Simulation summary

Task: estimate the r2SCAN result for LaRh$_6$Ge$_4$ in P$\bar{6}$m2, hexagonal.
Answer: ΔH$_f$ -0.79 eV/atom

Q: What does HSE (25% exact exchange, 33% in cubic BN) give for BP, doped with 10^19.55 cm⁻³ Be, grown at 1100 °C with anion share 0.2?
A: The acceptor ionization energy E$_A$ is 0.0820 eV.